{"formula": "Na2Cd3Se2S4", "sg": "C2", "xc": "r2SCAN+rVV10", "formation energy [eV/atom]": -0.7}
{"formula": "cubic VMn₃Co₈Si₄", "sg": "Pm3̄m", "xc": "r²SCAN", "magnetization M [μ_B/atom]": 1.1}
{"formula": "InTiIrO5", "sg": "Pnma", "xc": "r2SCAN+U", "formation energy [eV/atom]": -2.1}
{"formula": "hexagonal ordered Sc₀.₇₅In₀.₂₅N", "sg": "P6₃/mmc", "xc": "r²SCAN", "average volume per atom [Å^3/atom]": 12}
{"formula": "cubic TaW₂", "sg": "Fd3̄m", "xc": "r²SCAN", "average volume per atom [Å^3/atom]": 17}
{"formula": "orthorhombic Li₃IrO₃", "sg": "Immm", "xc": "r²SCAN", "magnetization M [μ_B/atom]": 0.0}
{"formula": "LuSc3O6", "sg": "R-3", "xc": "r²SCAN", "ρ_calc [g/cm3]": 5.39, "formation energy with respect to competing phases [meV per atom]": 81, "crystal binding energy relative to isolated atoms [eV/atom]": 7.12}
{"formula": "monoclinic CaZr₅C₃", "sg": "P2₁/m", "xc": "r²SCAN", "formation energy [eV/atom]": -0.7}